First-principles data

surface site with coordination number 5 on α-AlF$_3$(01-12), reaction Al(C2H5)2* + F* + Zn(C2H5)2(g) → Al(C2H5)3* + ZnF(C2H5)(g) at a top Al atom (originally bonded to 5 F), lateral cell area of 1.92 nm²
functional: r2SCAN+rVV10
remark: not checked against measurements; a state may be metastable
ΔE of ligand uptake: 1.35 eV